- HgCd5S2Te4 (P3m1): GGA-PBEsol G_VRH 13.60 GPa, isotropic Young's modulus in the Voigt–Reuss–Hill (VRH) scheme 37.08 GPa, elastic stiffness c11 63.40 GPa, elastic stiffness c12 37.77 GPa, elastic stiffness c13 31.99 GPa, elastic stiffness c33 75.79 GPa
- CaLaCoGa (F-43m): PET-OMat-S (machine-learned potential) (remark: not the ground state) G_VRH 21.15 GPa, isotropic Young's modulus in the Voigt–Reuss–Hill (VRH) scheme 54.64 GPa, elastic stiffness c11 65.70 GPa, elastic stiffness c12 32.70 GPa, elastic stiffness c44 24.98 GPa, Voigt-Reuss-Hill Poisson ratio ν_VRH 0.292
- BeCdHgSe3 (P3m1): GGA-PBEsol G_VRH 17.96 GPa, isotropic Young's modulus in the Voigt–Reuss–Hill (VRH) scheme 48.65 GPa, elastic stiffness c11 73.66 GPa, elastic stiffness c12 40.41 GPa, elastic stiffness c13 42.22 GPa
- Ti2TaVC2 (Cm): PET-OMat-S (machine-learned potential) G_VRH 50.54 GPa, isotropic Young's modulus in the Voigt–Reuss–Hill (VRH) scheme 138.2 GPa, Voigt-Reuss-Hill Poisson ratio ν_VRH 0.367, longitudinal wave velocity of the polycrystalline aggregate 5.642 km s⁻¹, vt (polycrystal) 2.587 km s⁻¹, elastic-constant Debye temperature TD 370.2 K
- Mg2CdZn2Se5 (R3m): PET-OMat-S (machine-learned potential) G_VRH 18.94 GPa, isotropic Young's modulus in the Voigt–Reuss–Hill (VRH) scheme 50.19 GPa, elastic stiffness c11 77.07 GPa, elastic stiffness c12 34.34 GPa, elastic stiffness c13 30.01 GPa, elastic stiffness c33 86.72 GPa
- Rb2Cd2H4ClF (I4/mmm): PET-MAD-S 1.6 (machine-learned potential) G_VRH 21.05 GPa, isotropic Young's modulus in the Voigt–Reuss–Hill (VRH) scheme 53.63 GPa, elastic stiffness c11 105.9 GPa, elastic stiffness c12 10.15 GPa, elastic stiffness c13 16.80 GPa, elastic stiffness c33 63.60 GPa
- CsInO2 (R-3m): GGA-PBEsol G_VRH 44.33 GPa, isotropic Young's modulus in the Voigt–Reuss–Hill (VRH) scheme 114.8 GPa, elastic stiffness c11 173.7 GPa, elastic stiffness c12 73.12 GPa, elastic stiffness c13 44.59 GPa
- Pt4NbW3 (I4/mmm): GGA-PBEsol G_VRH 152.7 GPa, isotropic Young's modulus in the Voigt–Reuss–Hill (VRH) scheme 393.1 GPa, elastic stiffness c11 612.2 GPa, elastic stiffness c12 78.56 GPa, elastic stiffness c13 225.3 GPa, elastic stiffness c33 484.8 GPa